Simulation summary

Nb5VN3 (No. 8); PET-OMat-S (machine-learned potential); shear modulus (Hill average): 100.6 GPa; Young's modulus (Hill average): 264.3 GPa; highest zone-centre vibration of the computed cell: 589.0 cm⁻¹; energy of mixing from Nb2N and V2N in the P-31m structure: 25.87 meV/atom; Poisson's ratio (Hill average): 0.314; longitudinal speed of sound in a polycrystal: 6.927 km/s
HfRuAl2 (No. 216); PET-OMAD-S (machine-learned potential); shear modulus (Hill average): 29.66 GPa; Young's modulus (Hill average): 83.53 GPa; elastic constant C11: 158.1 GPa; elastic constant C12: 148.7 GPa; elastic constant C44: 77.72 GPa; Poisson's ratio (Hill average): 0.408
Ni6GeAs (No. 123); PET-OMat-S (machine-learned potential); shear modulus (Hill average): 77.77 GPa; Young's modulus (Hill average): 204.2 GPa; elastic constant C11: 267.7 GPa; elastic constant C12: 140.8 GPa; elastic constant C13: 138.6 GPa; elastic constant C33: 267.7 GPa
Sb2OSTe (No. 12); SevenNet-0+D3(BJ) (machine-learned potential); shear modulus (Hill average): 10.87 GPa; Young's modulus (Hill average): 28.34 GPa; highest zone-centre vibration of the computed cell: 535.8 cm⁻¹; Poisson's ratio (Hill average): 0.303
TiNbRu4Rh2Al4 (No. 12); MACE-MPA-0 (machine-learned potential); shear modulus (Hill average): 112.6 GPa; Young's modulus (Hill average): 290.4 GPa; highest zone-centre vibration of the computed cell: 315.8 cm⁻¹; energy of mixing from TiRu2RhAl2 and NbRu2RhAl2 in the Cmmm structure: -6.980 meV/atom; Poisson's ratio (Hill average): 0.290; longitudinal speed of sound in a polycrystal: 6.745 km/s
Si3GeC4 (P-43m); DFT-PBEsol; shear modulus (Hill average): 176.4 GPa; Young's modulus (Hill average): 414.4 GPa; highest zone-centre vibration of the computed cell: 801.8 cm⁻¹; energy of mixing from SiC and GeC in the F-43m structure: 5.145 meV/atom; Poisson's ratio (Hill average): 0.175; Vickers hardness (empirical estimate): 26.63 GPa
ordered Hf0.25Ti0.75Se2 (No. 1); SevenNet-0+D3(BJ) (machine-learned potential) (remark: doubtful: it relaxed to a cell whose proportions differ from the given one's by over 8%); shear modulus (Hill average): 22.28 GPa; Young's modulus (Hill average): 59.53 GPa; highest zone-centre vibration of the computed cell: 243.8 cm⁻¹; energy of mixing from HfSe2 and TiSe2 in the P21/c structure: 7.606 meV/atom; Poisson's ratio (Hill average): 0.336; longitudinal speed of sound in a polycrystal: 3.722 km/s
ordered Sc0.5Al0.5N (No. 65); DFT-PBEsol; shear modulus (Hill average): 168.2 GPa; Young's modulus (Hill average): 404.6 GPa; Poisson's ratio (Hill average): 0.203; longitudinal speed of sound in a polycrystal: 10.38 km/s; transverse speed of sound in a polycrystal: 6.337 km/s